Calculated properties

| Crystal | Space group | Theory | Energy relative to the composition-weighted average of LaPtGe₂ and LaAuGe₂ in their Cmcm forms [meV per atom] |
|---|---|---|---|
| La₂PtAuGe₄ | #2 | PBEsol | -4.286 |